First-principles data

According to r²SCAN+rVV10, zirconium silicon sulfide in P4/nmm, No. 129 (wavelength: 633, thickness: 10) has a color coordinate b* of 3, a chroma C* of 3, a fraction of incident solar radiation absorbed by a flat surface of 54 %, a T_vis (daylight, 10 nm thick film) of 29 %, a width of the hyperbolic energy window of 0.34 eV and a ΔR between polarizations at 633 nm of 2 points.